{"formula": "Ti5Os8Ge3", "sg": "Pm-3m", "xc": "r2SCAN meta-GGA", "magnetic moment per atom [μ_B/atom]": 0.00}
{"formula": "LiLu2CuSe4", "sg": "P2/m", "xc": "r²SCAN+rVV10", "magnetic moment per atom [μ_B/atom]": 0.00}
{"formula": "Sr2CoMnSi2O10", "sg": "P-1", "xc": "r2SCAN meta-GGA", "magnetic moment per atom [μ_B/atom]": 0.00}
{"formula": "La4Si2TeS", "sg": "R-3m", "xc": "r²SCAN+rVV10", "magnetic moment per atom [μ_B/atom]": 0.00}
{"formula": "YNiGe", "sg": "P63/mmc", "xc": "r2SCAN meta-GGA", "magnetic moment per atom [μ_B/atom]": 0.12}
{"formula": "CaPd4Al", "sg": "P6/mmm", "xc": "r2SCAN meta-GGA", "magnetic moment per atom [μ_B/atom]": 0.00}
{"formula": "calcium silicon nitride", "sg": "P212121", "xc": "HSEsol", "magnetic moment per atom [μ_B/atom]": 0.00}
{"formula": "Ba2Bi3SbO12", "sg": "P-31m", "xc": "r²SCAN+rVV10", "magnetic moment per atom [μ_B/atom]": 0.00}
{"formula": "TlVSiO5", "sg": "P3121", "xc": "r²SCAN+rVV10", "magnetic moment per atom [μ_B/atom]": 0.00}
{"formula": "AcSc15Te16", "sg": "P-3m1", "xc": "r²SCAN+rVV10", "magnetic moment per atom [μ_B/atom]": 0.00}
{"formula": "NiIrSi4", "sg": "I41/amd", "xc": "r2SCAN meta-GGA", "magnetic moment per atom [μ_B/atom]": 0.00}
{"formula": "SrCdSiS4", "sg": "I-4", "xc": "r²SCAN+rVV10", "magnetic moment per atom [μ_B/atom]": 0.00}
{"formula": "Ba2BeS2F2", "sg": "Ibam", "xc": "r²SCAN+rVV10", "magnetic moment per atom [μ_B/atom]": 0.00}
{"formula": "CuAl2-type iron distannide", "xc": "r2SCAN meta-GGA", "magnetic moment per atom [μ_B/atom]": 0.00}
{"formula": "LiNbWO6", "sg": "P-421m", "xc": "r2SCAN meta-GGA", "magnetic moment per atom [μ_B/atom]": 0.00}
{"formula": "Rb4BaSrTh2O8", "sg": "C2/m", "xc": "r2SCAN meta-GGA", "magnetic moment per atom [μ_B/atom]": 0.00}